Simulation summary

r2SCAN+D3(BJ) run on PtNbS2TeSe [P1], P1 chemical order, 80% hetero-pairs finished: energy of formation = -0.7 eV/atom
PBEsol run on WSnS4 [Pmma] (remark: doubtful: the cells may differ in a second way, such as a distortion that only some of them made, so their differences needn't come from the stated change) finished: energy of formation = -0.4 eV/atom
vdW-DF3-opt1 run on ordered In0.875Al0.125P [Amm2] (remark: doubtful: it includes the strain energy of another functional's geometry) finished: energy of formation = -0.3 eV/atom
vdW-DF-cx run on ordered HgGa1.5Al0.5In [Immm] (remark: doubtful: it includes the strain energy of another functional's geometry) finished: energy of formation = 0.1 eV/atom
HSE06+D3(BJ) run on ZrSPo [Pnma] finished: energy of formation = -1.3 eV/atom
PBEsol run on TiLuNO2 [Imma] finished: energy of formation = -2.7 eV/atom
r2SCAN run on Sc2MgO [R-3m] finished: energy of formation = -1.6 eV/atom
LDA run on BiScPb2O6 [Fm-3m] (remark: doubtful: it includes the strain energy of another functional's geometry) finished: energy of formation = -1.9 eV/atom
AM05 run on Rh3RuZr2Hf2 [Cm] (remark: doubtful: it includes the strain energy of another functional's geometry) finished: energy of formation = -0.8 eV/atom
PBEsol run on CSi4 [Imm2] finished: energy of formation = 0.2 eV/atom
r2SCAN run on Pb2Hg3S2Te3 [Cm] finished: energy of formation = -0.3 eV/atom
r2SCAN+rVV10 run on Cr5W4Nb [P4/mmm] (remark: doubtful: the cells may be in different spin or electronic states, so their differences needn't come from the stated change) finished: energy of formation = 0.1 eV/atom
r2SCAN+D3(BJ) run on RbGeBi [P63mc] finished: energy of formation = -0.2 eV/atom
r2SCAN+D3(BJ) run on ReMoS4 [P-3m1] finished: energy of formation = -0.7 eV/atom
HSE06 run on UNaKCl6 [Cm] (remark: doubtful: it includes the strain energy of another functional's geometry) finished: energy of formation = -2.1 eV/atom; vs experimental value: UNaKCl6 (phase not stated): formation enthalpy = -452 kcal/mol (298 K)
r2SCAN run on Cr4Ru [I4/m] (remark: doubtful: a missing or small moment may come from starting with too little spin, or none) finished: energy of formation = 0.3 eV/atom